First-principles data

[DFT-LDA] tetragonal LiBaOH (space group P4/nmm): Debye characteristic temperature from elastic data = 389.3 K